Calculated properties

HSE06 (partly with r2SCAN force constants) + T-matrix run on monoclinic hafnium(IV) oxide [No. 14], vacancy on the O sublattice, O3c site, q = 0 (remark: not checked against measurements; the host's anharmonic force constants fit less well than usual; a lower structure may have been missed; this charge state may not be the stable one) finished: lowest phonon resonance frequency (sharp or broad resonance) in the scattering phase shifts = 3.0 THz
DFT-r2SCAN run on Cu (copper) [No. 225], substitutional-interstitial Ni-H pair (Ni on the Cu site), 3.14 Å pair in a 108-site cell, 3 host atoms common to both first shells, H–Cu coordination number 6 finished: excess relaxation volume of the pair over the two separated defects combined = 0.0 Å3, maximum host-atom displacement = 0.04 Å, QTAIM atomic charge q(Ni) = -0.07 e, d_min(Ni-Cu) = 2.50 Å, off-center displacement of Ni = 0.03 Å, QTAIM atomic charge q(H) = -0.28 e
harmonic transition-state theory on rev-vdW-DF2 run on reaction Rh(cyclo[CH2CH2CHCHCH2CHCHCH])(acac)* → Rh(acac)* + cyclo[CH2CH2CHCHCH2CHCHCH]* on Rh(100), acac: acetylacetonate (remark: this method missed its lab check on barriers; only an estimate, as no saddle converged) finished: log10(kf/s⁻¹) at 200 °C = 1.2, log10(kf/s⁻¹) at 300 °C = 3.4, log10(kf/s⁻¹) at 400 °C = 5.0, log₁₀(k_−1/s⁻¹), reverse step, per site with θ = 1 for each reacting adsorbate, T = 300 °C = 0.1
LAK on r2SCAN geometries run on amorphous In-Ga-Zn-O (In:Ga:Zn = 2:3:1), Ga atom (bonded to 5 O; to 6 O without the defect; 2.70 Å from the defect) at interstitial H (charge -1; as a hydroxyl; nearest metals Ga at 2.4 Å, Ga at 2.5 Å, In at 2.6 Å, Ga at 2.7 Å and In at 2.9 Å) (remark: such values missed their lab check; a learned potential made the glass; it may ionize in a larger cell; metals trap two of the electrons, and in HSE06 such forms are almost never as stable as charge +1) finished: ⁷¹Ga QCC (C_Q) = 23.9 MHz
r2SCAN+rVV10 run on clean GaAs(110), reaction NH3 → NH2* + H* (dissociative adsorption), 1.35 nm² surface cell (remark: not checked against measurements) finished: adsorption energy of the reactant before it reacts (negative values mean binding) = -1.34 eV, product energy referenced to the separated reactants = 0.23 eV, best-site reaction energy, separated reactants to product (best of the sites found) = -0.21 eV
DFT-r2SCAN run on amorphous In-Ga-Zn-O (In:Ga:Zn = 3:2:1), 12 Zn atoms, quenched, defect-free, sample ID 5 (remark: not checked against measurements; a learned potential made the glass) finished: standard deviation of the initial-state Zn 1s core-level shift across atoms = 0.16 eV, lowest initial-state Zn 1s core-level shift (CLS) with respect to the mean binding energy = -0.25 eV, initial-state EB,max − ⟨EB⟩ for the Zn 1s level of these atoms = 0.25 eV
r2SCAN+rVV10 run on Tm-substituted polar orthorhombic HfO2 with Tm on 12.5% of cation sites and 3.12% of the O sites vacant to compensate it, unstressed, one Hf28Tm4O62 SQS, +P to −P along the lowest unconstrained path located, 32 f.u. switched (remark: not checked against measurements) finished: ferroelectric switching energy barrier = 34.9 meV per formula unit
ωB97M-V/SMD//B3LYP-D4 run on scission of the germanium–oxygen bond in Ge(OH)F2-OSiH3 (a molecular model for the oxide of SiGe) by HF in water, 3 added explicit waters, c(etchant) = 1 mol/L, along the associative path (remark: this method missed its lab check) finished: ΔG(separated reactants → TS1) for Ge-F formation with 2 H transfers at 25 °C = 21.8 kJ/mol, free-energy difference at 25 °C (first intermediate, an adduct, minus separated reactants) = -11.9 kJ/mol, free energy of the second transition state (Ge–O bond formation and hydrogen transfer) with respect to the isolated reactants at 25 °C = 1.6 kJ/mol, ΔG(separated reactants → adduct Int2) at 25 °C = -32.0 kJ/mol, relative free energy of TS3 (2 H transfers, 25 °C, isolated reactants = 0) = -9.1 kJ/mol, Gibbs free energy of the third intermediate (adduct) relative to the separated reactants at 25 °C = -15.4 kJ/mol
optB86b-vdW on r2SCAN geometries run on Mo3Al [No. 223], Ru diffusion by exchange with a vacancy, occupying the Mo lattice site, associated with a missing Mo atom (remark: not checked against measurements; an upper bound; activation energies built on it missed their lab check) finished: migration barrier Em (∥ [001]) = 3.25 eV, upper bound on the migration barrier for three-dimensional diffusion = 3.34 eV, E_saddle,max (solute hops) − E_min (solute–vacancy pair) = 3.02 eV
r2SCAN with semicore states run on a-GaZnO (Ga:Zn = 1:1), O atom (bonded to 3 Ga and 1 Zn at 1.91 to 2.04 Å), quenched, defect-free, sample ID 3 (remark: such values missed their lab check; a learned potential made the glass) finished: ¹⁷O NMR quadrupolar coupling parameter C_Q = 1.13 MHz
harmonic transition-state theory on RPBE//rev-vdW-DF2 run on the reaction CH3OH* → CH2OH* + H* on Ru(10-15) precovered with 1.8 (Cp) per nm², 1.69 nm² cell (remark: the barrier may be too high, as the path starts above the reactants' lowest state; any barrier to entering the layer is left out) finished: log₁₀ of the reaction probability per gas-surface collision at 300 °C, without blocking by the layer = -8.7
ωB97M-V/SMD//B3LYP-D4 run on the first intermediate in the aqueous cleavage of the Si-O bond of Si(OSiH3)(OH)2-OH (a cluster model of SiO2) by H2PO4⁻, 3 further explicit waters, etchant at 1 mol/L, associative path; at this point: adduct finished: Wiberg bond order between the central Si and the leaving O = 0.66, q_IAO(central Si) = 1.86 e, IAO charge on the leaving O = -0.87 e
HSE06 ΔSCF on r2SCAN+rVV10 geometries run on AlN(10-10), with one NH2 on each top Al and one H on each top N, surface N atom (bonded to 2 H and Al, and to Si of the adsorbate; 0.1 Å above the adsorbate-free surface's top heavy atom; one of 2 alike) beside intact adsorbed SiCl4, coverage 1.08 per nm² (remark: its lab check passed, but had no case like this) finished: binding energy Eb of the nitrogen 1s level with respect to the vacuum level of the surface without adsorbates (calibrated to one measured line) = 403.11 eV, N 1s BE shift from the substrate signal = 2.17 eV
r2SCAN-D4//rev-vdW-DF2 run on gaseous Ag2(C10H19N2)2 in the saturated vapor over solid Ag2(C10H19N2)2 (C10H19N2 has SMILES CC(C)(C)N=C1CCC(C)(C)[N-]1), molecular crystal, space group P21/c, 2 formula units per primitive cell (remark: the same calculation in rev-vdW-DF2 missed its lab check on differences between like compounds; melting and decomposition are ignored; this method overstates metal-organics' vapor pressures, on average over tenfold; a very soft mode may overstate the entropy and pressure) finished: yi at T_sat(1 Torr) = 1
TASK on r2SCAN geometries run on heavily sulfur-doped BAs (F-43m, 1.1×10²¹ dopant atoms/cm³ on 3.12% of the arsenic sites), periodically repeated neutral dopants, lattice constants fixed at the undoped r2SCAN values, no SOC (remark: not checked against measurements) finished: ΔEV on doping (host-core aligned) = -0.095 eV, Bloch character retained by the valence band edge = 98 %, S character at the top of the valence band = 1.2 %, ΔEC on doping (host-core aligned) = -0.124 eV, spectral weight retained by the conduction band edge = 96 %, sulfur character of the conduction band edge = 6.2 %
DFT-HSE06 run on near-interface As vacancy at Al2O3 on cation-terminated In0.5Ga0.5As(001), 2.0 Å below interface 1 on the In0.5Ga0.5As side, top Al2O3/cation-terminated In0.5Ga0.5As(001) interface (remark: one site in one model; one charge is only metastable; includes a wider rearrangement of the stack; this method missed its lab check) finished: -1/-3 trap level above the In0.5Ga0.5As valence band edge = 1.60 eV, -2/-3 trap level above the In0.5Ga0.5As valence band edge = 1.27 eV
DFT-PBEsol run on Ni2Si (dinickel silicide) [No. 62], random substitution of nickel by fluorine, defect-to-lattice-site ratio 6.2:100, corresponding to 9% of the nickel positions (remark: many defects may have changed form on relaxing) finished: Fermi-level DOS per atom = 0.40 states/(eV atom)
rev-vdW-DF2 run on overall reaction MoO2F2(g) + 3 CH3OH(g) → Mo(s) + 3 HCHO(g) + 2 H2O(g) + 2 HF(g) (remark: this method missed its lab check, putting depositions too far uphill) finished: electronic energy of reaction = 3.92 eV, ΔG at 200 °C with each gas at 1 bar = 1.68 eV, ΔG at 300 °C with each gas at 1 bar = 1.28 eV, ΔG at 400 °C with each gas at 1 bar = 0.88 eV
DFT-HSE06 run on β-Ga2O3 [C2/m], P on O's site, on the 4i site with 3 Ga neighbours at a mean 1.87 Å finished: nearest-neighbour P–O distance, charge state +7 = 1.54 Å, off-center distance of the P dopant, charge state +7 = 2.57 Å, off-center distance of the P dopant, charge state +5 = 1.67 Å
DFT-PBEsol run on monolayer α-In2Se3-type AlInSe3 whose planes run Se, Al, Se, In, Se from the bottom, reference: polar form with bottom tetrahedral metal, AbCaB configuration with both cations octahedral and the middle anion centred, at the polar form's lattice constant (remark: not checked against measurements) finished: energy relative to the polar phase = 147.35 meV per 5-atom cell
DFT-HSE06 run on monoclinic ZrO2 [P21/c], interstitial N, net spin 1 μB at charge 0 and 0 μB at charge -1, in a metastable form at charge 0 (remark: one charge is never the lowest (negative U); the host also self-traps holes; such energies were too low in their lab check) finished: vertical transition energy for radiative hole capture, initial charge state -1 = 0.98 eV, E_abs for hole photoemission to the valence band from q = 0 (vertical) = 4.02 eV
harmonic transition-state theory on RPBE//rev-vdW-DF2 run on MoOCl4* → MoOCl3* + Cl* elementary reaction on Si-terminated Mo3Si ((110) facet) with an Cl precoverage of 7.4 per nm², surface cell area 1.35 nm² (remark: the layer rearranges into a higher form than its reference, and a lower one may exist; only an estimate, as no saddle converged; may be too fast, as any rise to the separated fragments isn't counted; the reactant is unbound in this method, so this means little) finished: log10(kf/s⁻¹) at 200 °C = -18.5, log10(kf/s⁻¹) at 300 °C = -13.5, log10(kf/s⁻¹) at 400 °C = -9.9
RPBE on rescaled r2SCAN geometries run on excess oxygen atom in a-Pd80Si20, averaged over cells, excluding ZPE (remark: not checked against measurements; a learned potential made the glass) finished: lowest site solution energy per atom referenced to gaseous O2 in its triplet state = -0.39 eV
ωB97M-V/C-PCM//B3LYP-D4 run on Si-O scission of Si(CH2CH2CF3)(OH)2-OSiH3 by HF2⁻ in water, modelling a low-k film or a silane-derived monolayer, 3 added explicit waters, c(etchant) = 1 mol/L, along the associative path (remark: this method missed its lab check) finished: activation free energy at 25 °C (largest rise from the reactants or any earlier minimum) = 57.2 kJ/mol, log10 of the per-bond transition state theory rate in s⁻¹ at 25 °C in 1 M etchant = 2.8
r2SCAN with semicore states run on a-InZnO (In:Zn = 2:1), O atom (bonded to 2 In and 2 Zn at 1.99 to 2.26 Å), quenched, defect-free, sample ID 3 (remark: such values missed their lab check; a learned potential made the glass) finished: ¹⁷O NMR quadrupolar coupling parameter C_Q = 1.37 MHz
RPBE run on diffusion of the pair of substitutional Zn and a vacancy on Al sites along the Σ5 (310)[001] symmetric tilt grain boundary in CsCl-type IrAl (remark: not checked against measurements) finished: ΔEm ([001]) = 0.93 eV, ΔEm ([1-30]) = 3.72 eV, migration barrier along the easiest direction, referenced to bulk = -1.35 eV, migration barrier in the easiest direction minus the bulk's, plus the segregation energy = -1.03 eV
r2SCAN+rVV10 run on amorphous InGaZnO4 with 6.9 OH per nm², band of the rock of CH3 bonded to C (mixed with the rock of CH2 bonded to C and O; the highest in wavenumber of 3 such; 3 modes per cell) at the reacting site after the step O-H* + Si(OEt)4 → O-Si(OEt)3* + EtOH, 1.2 nm² cell (remark: such values missed their lab check in r2SCAN+rVV10; one small patch, and a learned potential made the glass; the product may have lower forms) finished: intensity-weighted harmonic frequency ΣI_iω_i/ΣI_i = 1183 cm-1
r2SCAN on HSE06 geometries run on wurtzite GaN [P63mc], Ir on Ga's site, charge 0, spin 1, about Cs symmetry, nucleus: Ga with 4 N at 1.94 to 1.96 Å, 3.22 Å from the atom with the most spin, mean of 2 alike (remark: the isotropic part lacks core polarization; in a test radical the isotropic part was over 25% off the all-electron value) finished: ⁶⁹Ga isotropic hyperfine coupling = 34.3 MHz, ⁶⁹Ga anisotropic hyperfine parameter b (A∥ = a + 2b) = 1.85 MHz
HSE06+D3(BJ) run on S vacancy decorated with 2 F atoms in the interfacial region of amorphous Al2O3 on monolayer MoS2, 1.5 Å from interface 1 in monolayer MoS2 (remark: one site in one model; its depth differs with its charge; this method missed its lab check) finished: isotropic Mo-95 hyperfine coupling constant of the atom with the largest spin density, charge state -1 = 57.7 MHz
B3LYP-D4/C-PCM with no outer waters run on [Ir(C2H8N2)(H2O)4]³⁺(aq), octahedral, singlet, ligand bound by 2 amine N; ligand, in any protonation state: ethylenediamine finished: d(O–H) of the most positively charged hydrogen = 0.975 Å, vibrational ZPE = 583.7 kJ/mol, CN_Ir = 6
DFT-r2SCAN run on near-interface V_Al, SiO2 on the polar faces of Al0.25Ga0.75N, 3.9 Å deep in Al0.25Ga0.75N from interface 2, the N-polar (000-1) face of Al0.25Ga0.75N in contact with SiO2, 4-fold N coordinated (remark: one site in one model; not converged with the cell's size; an unsure charge correction; the same calculation in HSE06 missed its lab check) finished: effective U for charge state -2 = 0.49 eV
LAK on r2SCAN geometries run on amorphous In-Ga-Zn-O (In:Ga:Zn = 1:4:1), In atom (bonded to 5 O at 2.08 to 2.29 Å), quenched, defect-free, sample ID 5 (remark: such values missed their lab check, which had only other elements; a learned potential made the glass) finished: C_Q(¹¹⁵In) = -264 MHz